Simulation summary

harmonic transition-state theory on rev-vdW-DF2 run on Ir(hfac)(CO)2(ads) → Ir(hfac)(CO)(ads) + CO(ads) on Ir(111) bearing 5.0 O atoms per square nanometre, 1.61 nm² cell, hfac: hexafluoroacetylacetonate (remark: this method missed its lab check on clean surfaces' barriers; may be too fast, as any rise to the separated fragments isn't counted) finished: log₁₀ of the forward rate constant k_f (s⁻¹) at 200 °C = 8.0, log₁₀ of the forward rate constant k_f (s⁻¹) at 300 °C = 8.9, log₁₀ of the forward rate constant k_f (s⁻¹) at 400 °C = 9.5, log10 of the unblocked reaction probability per gas-surface encounter at 300 °C (no blocking by the layer) = 0.0